First-principles data

When BaPd2Sb2 [I4/mmm] (+1.2% uniaxial strain along [100]) is calculated with LDA, the density of states within about 0.2 eV of the Fermi energy is 0.398 states/eV per atom, the total energy per atom referenced to zero strain is 1.131 meV atom⁻¹ and the uniaxial stress (+ tensile, − compressive) is 1.236 GPa.

When NbVMo4 [P21/m] is calculated with PET-OMAD-S (machine-learned potential), the average volume per atom is 15.2 Å^3/atom.

When YPdP [P-6m2] is calculated with r²SCAN, the density of states within about 0.2 eV of the Fermi energy is 0.371 states/eV per atom, the avg. Fermi velocity vF is 4.754 10⁵ m/s, the shear modulus (VRH average) is 48.92 GPa, the VRH Young's modulus is 129.7 GPa, the second-order elastic constant C11 is 221.9 GPa and the second-order elastic constant C12 is 136.8 GPa.

We ran PBEsol+SOC on Eu2H3F [P-3m1] and found that its net magnetization is 2.32 μB per atom.

When HfZrTaNbSn2 [Aem2] is calculated with r²SCAN, the formation energy per atom is -0.38 eV atom⁻¹.

We ran PBEsol on Fe5Co2Pt [R3m] (+3% biaxial strain in the (0001) plane) and found that its average volume per atom is 12.2 Å^3/atom.

When Cs2PdO2 [Immm] is calculated with r²SCAN, the crystallographic density Dx is 6.561 g/cc, the average distance from each atom to its closest neighbor is 2.489 Å, the cell parameter a is 3.328 Å, the b is 6.371 Å, the c-axis length is 9.652 Å and the average distance from the O site to its 2 nearest neighbors is 2.109 Å.

When CoNiZnO4 [Imma] (at 5 GPa) is calculated with PBEsol, the cell parameter a is 5.620 Å, the b is 5.650 Å, the c-axis length is 8.197 Å, the crystallographic density Dx is 6.304 g/cc, the average distance from each atom to its closest neighbor is 1.887 Å and the distance from nickel to the closest atom in its first coordination shell is 1.903 Å.

We ran DD-r2SCANH on CH7N7O4 [Pc] and found that its theoretical electronic band gap is 6.10 eV.

We ran HSE06 on B-tantalum(V) oxide [C2/c] (-3% uniaxial strain along [100]) and found that its maximum first-shell Ta–neighbour separation r_max is 2.185 Å and its average transverse strain is 0.835 %.

We ran r²SCAN on ScGaNb2O8 [P-1] (+4.5% biaxial strain in the (010) plane) and found that its directional harmonic mean hole mass ⟨1/mh*⟩⁻¹ is 1.872 m_e, its total energy per atom referenced to zero strain is 46.26 meV atom⁻¹ and its average in-plane stress (tensile positive) is 14.52 GPa.

We ran LDA on SnMo3SSe7 [Pm] (remark: doubtful: it includes the strain energy of another functional's geometry) and found that its formation energy per atom is -0.46 eV atom⁻¹.

When CsNa2AsO4 [I-42m] is calculated with PET-MAD-S 1.6 (machine-learned potential), the compression modulus is 47 GPa.

When Ag2HgSiSSe3 [Cm] is calculated with LDA (remark: doubtful: it includes the strain energy of another functional's geometry), the formation energy per atom is -0.23 eV atom⁻¹.

When TiMoSnS6 [R3] is calculated with BEEF-vdW, the formation energy per atom is -0.72 eV atom⁻¹.

We ran PBEsol+D3(BJ) on Cs2AuAs [Cmcm] (remark: doubtful: it relaxed to a cell whose proportions differ from the given one's by over 8%) and found that its lowest zone-centre optic mode frequency (negative when imaginary) is 47.29 cm^-1.